DFT results

crystal & system & theory & magnetic moment at the Mn solute site [μB] \\
\hline
Mn substituting for Al at the Σ5 (210)[001] symmetric tilt grain boundary in CsCl-type NiAl & 5.45 solute atoms per nm² & LDA & 3.29 \\